First-principles data

MgTaNi2 in P4/mmm, (110) surface, 6.5 Å film by SG4 => density of electronic states g(E) within roughly 0.2 eV on either side of the Fermi level 0.684 states/eV per atom